Relaxed structures from a DFT study of As on Ga's site near the interface of Al2O3 on In0.5Ga0.5As(110)

They can include metastable forms and reference structures, such as a clean host or a free molecule. Learned potentials proposed many of the starting structures, and made any amorphous part.

A periodic cell (Al60As55Ga29H4In24O90, charge -2), relaxed in r2SCAN:
262
Lattice="11.849 0 0 0 12.4576 0 0.4713 -0.3127 30.4117" pbc="T T T"
As 1.845 8.341 0.019
As 1.73 4.17 0.059
As 7.342 8.302 0.162
As 1.667 0.055 0.282
Ga 3.203 6.224 0.441
As 7.765 4.166 0.462
Ga 8.873 6.466 0.575
Ga 9.037 1.96 0.703
Ga 8.933 10.045 0.741
Ga 2.826 2.159 0.824
Ga 2.851 10.394 0.759
As 7.713 12.315 0.796
H 8.527 12.311 2.075
As 10.571 6.279 2.247
In 0.378 8.28 2.231
In 0.244 4.144 2.259
In 6.059 8.217 2.462
In 0.148 12.406 2.452
As 4.44 2.166 2.642
As 4.465 6.15 2.575
As 4.429 10.3 2.624
As 10.476 10.251 2.62
In 5.843 -0.001 2.723
As 10.476 2.084 2.652
In 6.191 4.156 2.676
As 1.651 4.159 4.549
As 1.732 8.237 4.524
As 1.7 -0.047 4.601
Ga 3.121 6.185 4.636
As 9.657 6.919 4.627
As 7.649 8.396 4.569
Ga 8.98 10.431 4.644
As 7.613 0.047 4.664
Ga 3.021 2.078 4.697
Ga 8.888 2.165 4.671
As 7.835 4.351 4.672
Ga 3.058 10.325 4.685
In 11.802 8.203 6.47
In 6.11 4.042 6.597
In 6.02 -0.028 6.747
In 11.951 -0.038 6.687
As 10.34 2.018 6.71
In 11.935 4.094 6.683
As 4.466 6.12 6.708
In 6.067 8.196 6.675
As 4.474 10.308 6.71
As 10.343 10.357 6.704
As 4.405 2.039 6.766
As 10.361 6.119 7.02
As 1.659 8.27 8.627
Ga 3.043 6.207 8.732
Ga 3.065 10.293 8.748
As 1.703 -0.062 8.774
As 7.627 -0.039 8.827
Ga 3.049 2.024 8.835
Ga 9.001 2.04 8.802
As 1.703 4.101 8.773
As 7.592 4.075 8.821
As 7.648 8.232 8.79
Ga 8.985 10.336 8.766
Ga 8.978 6.129 8.98
In 11.951 -0.066 10.845
As 4.432 6.168 10.797
In 6.033 8.238 10.845
In 11.984 8.243 10.762
As 4.464 10.329 10.794
As 10.343 10.311 10.834
In 6.031 -0.035 10.906
As 4.412 2.012 10.93
As 10.357 2.024 10.893
In 6.013 4.081 10.894
In 11.97 4.091 10.868
As 10.376 6.168 11.012
Ga 3.095 6.178 12.849
Ga 8.906 10.338 12.842
As 1.736 -0.094 12.925
As 1.735 8.259 12.869
Ga 3.146 10.318 12.852
As 7.589 -0.015 13.017
Ga 3.093 1.994 13.021
Ga 8.973 2.037 12.957
As 1.755 4.088 12.95
As 7.587 4.112 13.026
Ga 8.993 6.17 13.039
As 7.594 8.222 12.968
In 11.839 -0.118 14.862
In 11.955 8.33 14.924
As 10.254 10.282 14.86
As 4.56 10.396 14.88
As 10.453 2.053 14.966
In 12.046 4.103 15.04
As 4.361 6.162 14.973
In 5.984 8.217 15.044
In 5.978 4.075 15.122
As 10.438 6.175 15.06
As 4.436 1.983 15.171
In 6.236 -0.011 15.308
Ga 2.611 6.459 16.686
Ga 3.021 10.329 16.749
As 1.582 -0.089 16.943
Ga 8.918 10.268 16.926
Ga 2.795 2.021 17.028
As 7.9 3.854 16.996
Ga 9.026 6.034 17.046
As 1.385 8.493 17.148
As 7.56 8.061 17.179
Ga 9.554 1.823 17.262
As 1.499 4.257 17.337
As 7.819 -0.006 17.448
H 3.983 10.463 18.003
H 7.189 3.941 18.335
O 3.591 6.627 18.327
O 10.332 9.968 18.287
O 10.794 2.797 18.457
O 3.406 1.426 18.917
O 9.973 5.524 18.884
O 10.463 0.455 19.073
O 4.976 4.046 19.144
Al 11.336 4.409 19.086
Al 10.988 11.322 19.203
Al 2.104 0.126 19.299
Al 3.779 5.263 19.397
Al 3.864 7.828 19.58
Al 7.039 8.422 19.619
O 5.16 9.01 19.582
Al 9.741 9.085 19.724
O 8.046 9.853 19.678
O 0.791 11.156 19.748
O 8.766 7.645 19.903
Al 11.165 1.797 19.965
Al 4.022 2.664 20.004
O 6.266 11.545 20.071
O 2.775 4.06 20.243
O 1.108 1.345 20.285
Al 8.999 6.009 20.274
Al 4.853 10.596 20.331
O 3.198 11.266 20.266
O 5.937 2.281 20.425
Al 6.241 3.999 20.397
O 0.722 5.688 20.423
O 2.304 8.348 20.357
O 4.513 6.477 20.528
Al 1.89 10.089 20.548
O 7.343 5.374 20.55
O 10.959 3.587 20.744
O 11.296 8.523 20.662
Al 6.312 0.654 20.765
O 10.066 10.715 20.764
Al 8.1 11.177 20.758
Al 0.795 7.377 20.902
O 8.043 0.503 21.117
O 6.685 7.929 21.396
Al 1.657 4.592 21.504
Al 5.927 6.302 21.616
O 10.672 1.183 21.704
O 3.548 2.13 21.692
Al 1.858 1.765 21.815
O 5.44 4.482 21.923
O 9.834 5.905 21.885
Al 11.185 9.933 21.969
O 5.231 0.389 22.078
O 4.969 10.163 22.106
Al 9.011 1.388 22.236
O 1.195 9.942 22.164
Al 10.223 4.171 22.253
O 7.755 10.456 22.386
O 1.14 3.18 22.541
O 8.746 3.123 22.607
Al 6.446 9.234 22.556
O 2.621 5.421 22.722
O 0.572 7.064 22.713
O 1.418 0.475 22.974
Al 4.822 1.95 23.011
Al 10.634 7.134 23.006
Al 11.469 0.406 23.072
O 5.193 6.576 23.187
O 10.422 8.862 23.17
Al 4.751 11.583 23.243
Al 4.318 5.009 23.349
O 11.039 11.223 23.288
O 8.943 0.417 23.714
O 11.133 4.354 23.741
Al 1.973 9.648 23.73
O 2.893 8.162 23.83
O 6.453 1.94 23.886
Al 1.961 6.602 23.922
Al 7.959 11.365 23.936
Al 7.595 3.276 24.113
O 4.275 3.398 24.06
O 4.091 0.71 24.169
O 6.125 8.721 24.191
O 3.213 10.877 24.154
O 6.263 11.665 24.172
Al 0.476 2.969 24.335
O 11.184 1.534 24.39
Al 4.521 7.632 24.427
Al 2.345 0.536 24.508
O 6.938 4.74 24.644
O 10.127 6.695 24.619
Al 10.72 10.02 24.59
O 3.586 6.006 24.911
O 0.695 9.656 24.908
O 8.866 10.253 24.934
O 2.07 2.213 24.965
Al 9.496 1.252 25.244
Al 5.992 0.619 25.292
Al 11.235 5.31 25.276
O 8.819 2.898 25.352
O 0.896 6.387 25.388
Al 3.692 2.775 25.598
O 12.109 3.825 25.888
Al 6.54 8.497 25.915
O 7.726 0.443 25.96
Al 3.339 11.033 26.009
O 2.038 -0.226 26.058
O 7.515 7 26.069
Al 9.266 7.014 26.145
O 4.808 8.167 26.149
O 5.036 1.806 26.335
Al 6.852 5.296 26.28
O 10.777 10.345 26.348
O 4.963 11.49 26.282
Al 3.768 5.593 26.645
O 10.166 5.605 26.74
O 2.986 3.971 26.752
O 2.528 9.707 26.833
Al 0.658 9.96 26.766
Al 8.988 10.109 26.761
O 10.076 1.398 26.892
O 7.144 9.824 26.901
O 5.365 5.413 27.049
Al 1.172 6.825 27.138
Al 8.984 3.053 27.16
O 9.452 8.382 27.232
Al 1.325 3.663 27.323
O 2.891 6.945 27.412
O 7.73 4.31 27.485
O 12.143 8.29 27.554
Al 3.718 8.559 27.579
Al 7.947 0.347 27.733
Al 5.785 10.751 27.676
O 0.945 1.95 27.835
Al 1.762 0.291 27.893
O 0.721 5.288 27.947
O 0.496 11.431 27.972
O 9.08 11.457 27.971
Al 4.981 1.214 28.082
O 3.43 0.513 28.184
O 6.302 -0.113 28.29
Al 11.084 1.836 28.256
O 8.032 1.999 28.269
O 10.41 3.494 28.308
Al 10.836 5.205 28.341
O 4.765 9.612 28.459
Al 10.651 8.273 28.582
Al 10.722 11.474 28.803
Al 6.949 3.329 28.878
O 5.422 2.578 29.023
O 10.472 6.637 29.256
O 10.704 0.687 29.504
O 10.578 9.805 29.476
H 4.773 5.867 29.727

A periodic cell (Al60As55Ga29H4In24O90, charge -2), relaxed in r2SCAN:
262
Lattice="11.849 0 0 0 12.4576 0 0.4713 -0.3127 30.4117" pbc="T T T"
As 1.702 8.28 0.097
As 7.322 8.297 0.179
As 1.661 0.058 0.27
As 7.804 4.165 0.448
Ga 3.19 6.248 0.437
Ga 8.892 6.497 0.597
Ga 9.038 1.92 0.707
Ga 8.932 10.021 0.734
Ga 2.884 2.138 0.803
Ga 2.743 10.355 0.764
As 7.706 12.288 0.788
In 0.303 4.132 2.148
H 8.507 12.281 2.074
As 10.531 6.162 2.306
In 0.281 8.219 2.333
In 0.149 12.376 2.45
As 10.507 2.069 2.631
As 4.497 2.166 2.632
In 6.16 4.248 2.555
As 4.47 6.244 2.567
In 6.115 8.318 2.554
As 10.448 10.241 2.632
As 4.347 10.283 2.593
In 5.814 12.402 2.697
As 1.712 4.125 4.448
As 1.704 -0.045 4.598
Ga 3.127 6.167 4.628
As 7.759 8.084 4.551
As 1.689 8.208 4.585
Ga 8.883 10.222 4.627
As 7.581 12.336 4.648
Ga 8.965 1.91 4.655
Ga 3.065 2.064 4.676
As 7.724 4.007 4.68
Ga 3.023 10.31 4.688
As 9.672 5.553 4.798
In 11.73 4.106 6.332
In 6.103 8.283 6.541
In 6.011 -0.047 6.748
As 10.322 1.951 6.726
In 6.054 4.131 6.726
As 4.463 6.209 6.705
In 11.926 8.268 6.68
As 4.434 10.316 6.721
As 10.322 10.335 6.674
In 0.112 12.382 6.688
As 4.437 2.05 6.752
As 10.455 6.193 7.179
As 1.609 4.084 8.587
Ga 3.015 6.129 8.721
As 1.713 -0.038 8.777
As 7.619 -0.04 8.827
Ga 8.986 2.034 8.812
Ga 3.032 2.087 8.814
As 7.629 4.117 8.845
As 1.708 8.263 8.752
As 7.575 8.286 8.772
Ga 3.063 10.33 8.767
Ga 8.986 10.331 8.759
Ga 8.932 6.239 9.02
In 11.95 -0.038 10.84
In 11.987 4.115 10.76
As 4.415 6.167 10.789
In 5.998 8.251 10.844
In 11.954 8.261 10.832
As 4.447 10.35 10.815
As 10.338 10.339 10.833
In 6.023 -0.021 10.905
As 4.413 2.029 10.912
As 10.356 2.052 10.887
In 6.016 4.098 10.906
As 10.362 6.176 11.028
Ga 3.086 6.174 12.845
Ga 8.896 10.351 12.84
As 1.729 -0.073 12.925
As 1.73 4.098 12.902
As 1.739 8.268 12.902
Ga 3.131 10.339 12.867
As 7.583 -0.001 13.014
Ga 3.089 2.018 13.002
Ga 8.971 2.05 12.953
As 7.585 4.124 13.038
As 7.584 8.233 12.959
Ga 8.987 6.184 13.053
In 11.832 -0.104 14.86
In 11.95 8.343 14.948
As 10.249 10.293 14.858
As 4.558 10.408 14.885
As 10.446 2.066 14.963
In 12.047 4.11 15.015
As 4.354 6.169 14.97
In 5.979 8.225 15.04
In 5.97 4.085 15.129
As 10.438 6.184 15.068
As 4.428 1.994 15.162
In 6.232 0.003 15.307
Ga 2.608 6.466 16.688
Ga 3.021 10.343 16.755
As 1.575 -0.081 16.944
Ga 8.916 10.275 16.925
Ga 2.789 2.029 17.023
As 7.897 3.858 17
Ga 9.025 6.036 17.049
As 7.56 8.065 17.175
As 1.39 8.504 17.165
Ga 9.552 1.831 17.26
As 1.492 4.262 17.323
As 7.817 0.002 17.448
H 3.988 10.486 18.006
H 7.194 3.945 18.343
O 3.59 6.626 18.328
O 10.333 9.971 18.284
O 10.793 2.797 18.458
O 3.405 1.43 18.912
O 9.975 5.526 18.883
O 10.463 0.455 19.078
O 4.979 4.047 19.142
Al 11.338 4.409 19.084
Al 10.993 11.324 19.201
Al 2.106 0.129 19.298
Al 3.783 5.263 19.398
Al 3.867 7.828 19.579
Al 7.043 8.424 19.614
O 5.162 9.011 19.577
Al 9.746 9.085 19.722
O 8.05 9.854 19.676
O 0.795 11.157 19.746
O 8.771 7.645 19.9
Al 11.166 1.798 19.966
Al 4.025 2.663 20.002
O 6.271 11.546 20.068
O 2.777 4.061 20.241
O 1.11 1.347 20.286
Al 9.005 6.009 20.278
Al 4.856 10.598 20.327
O 3.201 11.27 20.267
O 5.941 2.28 20.418
Al 6.246 3.998 20.393
O 0.727 5.69 20.425
O 2.311 8.349 20.361
O 4.521 6.477 20.525
Al 1.894 10.09 20.547
O 7.349 5.372 20.551
O 10.962 3.589 20.744
O 11.301 8.524 20.66
Al 6.317 0.655 20.763
O 10.07 10.714 20.762
Al 8.107 11.179 20.755
Al 0.801 7.379 20.904
O 8.048 0.504 21.117
O 6.69 7.929 21.389
Al 1.662 4.592 21.506
Al 5.935 6.3 21.611
O 10.676 1.185 21.707
O 3.552 2.13 21.689
Al 1.861 1.767 21.816
O 5.444 4.478 21.919
O 9.841 5.904 21.889
Al 11.189 9.932 21.967
O 5.238 0.391 22.077
O 4.975 10.164 22.103
Al 9.015 1.389 22.238
O 1.198 9.943 22.162
Al 10.233 4.17 22.259
O 7.762 10.459 22.382
O 1.144 3.182 22.544
Al 6.453 9.236 22.547
O 8.753 3.124 22.611
O 2.628 5.421 22.724
O 0.579 7.064 22.716
O 1.422 0.474 22.974
Al 4.826 1.95 23.01
Al 10.642 7.132 23.011
Al 11.473 0.406 23.074
O 5.201 6.573 23.182
O 10.426 8.86 23.168
Al 4.756 11.584 23.241
Al 4.325 5.007 23.348
O 11.04 11.223 23.286
O 8.948 0.416 23.715
Al 1.978 9.648 23.727
O 11.14 4.352 23.752
O 2.901 8.163 23.826
O 6.459 1.94 23.886
Al 1.969 6.602 23.926
Al 7.964 11.362 23.934
Al 7.6 3.276 24.116
O 4.281 3.397 24.059
O 4.095 0.708 24.167
O 6.138 8.719 24.182
O 3.217 10.876 24.151
O 6.268 11.665 24.173
Al 0.483 2.969 24.348
O 11.19 1.533 24.393
Al 4.531 7.632 24.415
Al 2.349 0.535 24.508
O 6.938 4.738 24.649
O 10.141 6.694 24.626
Al 10.723 10.018 24.587
O 3.597 6.009 24.912
O 0.698 9.655 24.904
O 8.866 10.247 24.933
O 2.078 2.212 24.964
Al 9.502 1.252 25.245
Al 6.002 0.623 25.289
Al 11.25 5.308 25.288
O 8.824 2.897 25.353
O 0.909 6.388 25.396
Al 3.697 2.776 25.598
O 12.126 3.825 25.903
Al 6.556 8.496 25.904
O 7.732 0.444 25.961
Al 3.341 11.035 26.005
O 2.04 -0.227 26.057
O 7.526 6.997 26.066
Al 9.277 7.013 26.15
O 4.824 8.165 26.133
O 5.042 1.803 26.334
Al 6.858 5.295 26.284
O 10.78 10.348 26.343
O 4.966 11.48 26.285
Al 3.776 5.595 26.647
O 2.995 3.974 26.75
O 10.172 5.602 26.746
O 2.534 9.703 26.823
Al 0.661 9.961 26.761
Al 8.993 10.106 26.762
O 10.084 1.401 26.892
O 7.147 9.819 26.903
O 5.373 5.423 27.057
Al 1.18 6.828 27.149
Al 8.993 3.05 27.161
O 9.461 8.382 27.233
Al 1.342 3.665 27.354
O 2.901 6.953 27.422
O 7.735 4.304 27.486
Al 3.737 8.558 27.541
O 12.149 8.295 27.552
Al 7.948 0.341 27.734
Al 5.784 10.74 27.681
O 0.947 1.942 27.836
Al 1.765 0.288 27.901
O 0.725 5.296 27.958
O 0.5 11.427 27.971
O 9.085 11.455 27.968
Al 4.988 1.208 28.079
O 3.436 0.51 28.181
O 6.305 -0.121 28.291
Al 11.088 1.834 28.259
O 8.042 1.992 28.271
O 10.416 3.493 28.317
Al 10.84 5.207 28.351
O 4.758 9.598 28.459
Al 10.66 8.274 28.586
Al 10.725 11.471 28.802
Al 6.961 3.32 28.88
O 5.435 2.567 29.026
O 10.475 6.641 29.261
O 10.701 0.684 29.505
O 10.584 9.806 29.476
H 4.76 5.974 29.723
As 2.291 3.819 30.381

A periodic cell (Al60As55Ga29H4In24O90, charge -1, net moment 1 μB), relaxed in r2SCAN:
262
Lattice="11.849 0 0 0 12.4576 0 0.4713 -0.3127 30.4117" pbc="T T T"
As 1.673 4.084 0.128
As 1.677 8.215 0.139
As 7.381 8.149 0.166
As 1.561 12.408 0.286
As 7.711 3.994 0.504
Ga 3.117 6.148 0.495
Ga 9.042 1.832 0.684
Ga 8.945 9.935 0.71
Ga 2.716 2.033 0.845
Ga 2.707 10.302 0.782
As 7.719 12.196 0.817
Ga 8.51 6.248 1.192
H 8.53 12.186 2.096
As 10.681 6.142 2.312
In 0.325 4.003 2.394
In 0.38 8.238 2.425
In 5.956 8.263 2.374
In 5.985 4.013 2.515
In 0.158 12.305 2.515
As 10.481 1.98 2.649
As 4.438 6.127 2.593
As 10.453 10.176 2.633
As 4.314 10.276 2.616
As 4.341 2.003 2.653
In 5.84 12.355 2.719
As 8.591 6.152 3.768
As 7.515 8.355 4.512
As 7.564 3.927 4.606
Ga 9.021 1.946 4.686
As 1.69 4.067 4.657
Ga 3.117 6.114 4.659
As 1.724 8.171 4.676
Ga 3.046 10.257 4.742
Ga 9.023 10.29 4.669
As 1.698 12.339 4.665
As 7.611 12.354 4.682
Ga 3.026 1.991 4.76
As 10.188 6.13 6.626
As 10.386 1.997 6.749
In 11.881 4.179 6.725
As 4.461 6.12 6.736
In 11.884 8.081 6.716
In 6.087 8.173 6.723
As 4.486 10.269 6.742
As 10.383 10.262 6.723
In 11.946 12.36 6.731
As 4.452 1.986 6.787
In 6.076 4.063 6.778
In 6.053 12.369 6.795
Ga 3.06 1.998 8.84
Ga 9.014 1.994 8.816
As 1.695 4.065 8.78
As 7.686 4.081 8.848
Ga 3.068 6.136 8.784
Ga 9.138 6.135 8.81
As 1.705 8.214 8.757
As 7.691 8.185 8.798
Ga 3.081 10.279 8.775
Ga 9.004 10.289 8.772
As 1.718 12.363 8.797
As 7.659 -0.084 8.855
As 4.465 6.134 10.823
In 6.064 8.203 10.845
As 4.484 10.29 10.804
As 10.364 10.296 10.837
In 6.035 -0.062 10.917
In 11.971 -0.081 10.876
As 4.435 2.001 10.918
As 10.372 2.002 10.904
In 6.062 4.06 10.903
In 11.993 4.064 10.898
In 11.987 8.223 10.861
As 10.395 6.138 10.95
Ga 8.919 10.331 12.84
As 1.766 -0.109 12.933
Ga 3.12 6.149 12.872
As 1.767 8.236 12.915
Ga 3.165 10.299 12.867
As 7.595 -0.032 13.018
Ga 3.119 1.984 13.023
Ga 8.988 2.014 12.974
As 1.774 4.068 12.967
As 7.61 4.091 13.034
Ga 9.006 6.151 12.99
As 7.619 8.209 12.96
In 11.858 -0.125 14.864
In 11.948 8.315 14.94
As 10.268 10.28 14.85
As 4.576 10.381 14.884
As 10.463 2.036 14.984
In 12.05 4.09 15.05
As 4.386 6.153 14.985
As 10.438 6.159 15.025
In 6.006 8.206 15.041
In 6.008 4.073 15.143
As 4.459 1.986 15.165
In 6.238 -0.018 15.308
Ga 2.62 6.468 16.683
Ga 3.02 10.321 16.743
As 1.61 -0.079 16.928
Ga 8.922 10.27 16.91
Ga 2.807 2.041 17.018
As 7.927 3.832 17.003
Ga 9.025 6.026 17.026
As 7.576 8.063 17.17
As 1.38 8.493 17.151
Ga 9.601 1.774 17.304
As 1.512 4.272 17.331
As 7.818 -0.018 17.435
H 3.978 10.443 17.999
H 7.192 3.957 18.326
O 3.598 6.655 18.32
O 10.338 9.998 18.268
O 10.818 2.835 18.452
O 3.407 1.459 18.902
O 9.98 5.558 18.86
O 10.473 0.501 19.021
O 4.982 4.078 19.131
Al 11.346 4.449 19.089
Al 10.988 11.357 19.182
Al 2.107 0.154 19.286
Al 3.79 5.296 19.394
Al 3.868 7.859 19.572
Al 7.045 8.449 19.608
O 5.17 9.036 19.569
Al 9.745 9.117 19.708
O 8.049 9.883 19.666
O 0.79 11.194 19.729
O 8.772 7.676 19.881
Al 11.167 1.837 19.957
Al 4.027 2.696 19.991
O 6.267 11.578 20.055
O 2.78 4.096 20.236
O 3.2 11.294 20.247
O 1.106 1.377 20.267
Al 9.004 6.041 20.255
O 2.305 8.378 20.345
Al 4.856 10.624 20.315
O 5.937 2.312 20.41
Al 6.248 4.029 20.386
O 0.715 5.715 20.409
O 7.349 5.403 20.532
O 4.521 6.51 20.521
Al 1.887 10.119 20.527
O 11.297 8.561 20.644
O 10.941 3.622 20.738
O 10.069 10.759 20.739
Al 8.1 11.212 20.742
Al 6.314 0.686 20.75
Al 0.791 7.409 20.89
O 8.045 0.54 21.099
O 6.697 7.957 21.383
Al 1.662 4.629 21.495
Al 5.937 6.332 21.603
O 10.661 1.211 21.68
O 3.548 2.157 21.675
Al 1.857 1.8 21.794
O 5.449 4.511 21.913
O 9.827 5.946 21.872
Al 11.182 9.969 21.951
O 5.24 0.423 22.067
O 1.191 9.979 22.142
O 4.976 10.193 22.089
Al 9.003 1.426 22.229
Al 10.207 4.213 22.243
O 7.757 10.5 22.372
O 1.137 3.214 22.52
Al 6.457 9.268 22.537
O 8.735 3.159 22.606
O 2.622 5.455 22.718
O 0.569 7.096 22.702
O 1.41 0.512 22.953
Al 4.822 1.982 22.997
Al 10.63 7.167 23.001
Al 11.46 0.44 23.052
O 5.197 6.607 23.171
O 10.417 8.896 23.152
Al 4.753 11.614 23.223
Al 4.323 5.042 23.341
O 11.025 11.259 23.267
O 8.935 0.458 23.711
O 11.129 4.399 23.721
Al 1.97 9.678 23.704
O 2.891 8.193 23.816
O 6.446 1.973 23.889
Al 1.957 6.634 23.919
Al 7.953 11.403 23.927
O 4.271 3.429 24.044
O 4.082 0.74 24.147
Al 7.583 3.313 24.118
O 3.217 10.901 24.126
O 6.14 8.75 24.17
O 6.254 11.695 24.172
Al 0.463 3.01 24.303
O 11.177 1.573 24.366
Al 4.526 7.667 24.4
Al 2.339 0.588 24.478
O 10.126 6.734 24.619
Al 10.709 10.058 24.57
O 6.908 4.766 24.662
O 3.593 6.043 24.908
O 0.69 9.704 24.881
O 8.853 10.283 24.923
O 2.061 2.258 24.951
Al 9.499 1.298 25.241
Al 5.989 0.658 25.282
Al 11.224 5.346 25.268
O 8.811 2.939 25.354
O 0.896 6.415 25.389
Al 3.686 2.816 25.583
O 12.088 3.851 25.858
Al 6.556 8.532 25.892
O 2.044 -0.18 26.026
O 7.716 0.477 25.957
Al 3.337 11.067 25.963
O 7.519 7.032 26.072
O 4.819 8.207 26.114
Al 9.273 7.044 26.157
O 5.005 1.821 26.33
Al 6.841 5.336 26.295
O 10.773 10.403 26.325
O 4.947 11.521 26.291
Al 3.762 5.634 26.645
O 2.982 4.008 26.741
O 10.157 5.617 26.734
Al 0.656 10.006 26.731
Al 8.988 10.144 26.75
O 2.531 9.754 26.801
O 10.091 1.456 26.887
O 7.136 9.855 26.902
O 5.357 5.471 27.073
Al 1.162 6.857 27.148
Al 8.989 3.101 27.163
O 9.468 8.429 27.216
Al 1.307 3.697 27.267
O 2.888 6.997 27.419
O 7.713 4.338 27.5
O 12.175 8.36 27.522
Al 3.728 8.598 27.505
Al 7.919 0.369 27.725
Al 5.764 10.765 27.679
Al 1.742 0.344 27.814
O 0.931 1.997 27.823
O 0.736 5.295 27.933
O 0.484 11.492 27.944
O 9.073 11.495 27.965
Al 4.946 1.23 28.077
O 3.384 0.554 28.23
O 6.279 -0.094 28.297
Al 11.072 1.894 28.268
O 8.032 2.019 28.258
O 10.395 3.546 28.34
Al 10.838 5.27 28.365
O 4.74 9.616 28.458
Al 10.689 8.305 28.563
Al 10.716 11.506 28.79
Al 6.933 3.333 28.855
O 5.403 2.599 29.002
O 10.579 6.72 29.217
O 10.676 0.728 29.513
O 10.576 9.84 29.473
H 4.662 5.826 29.759
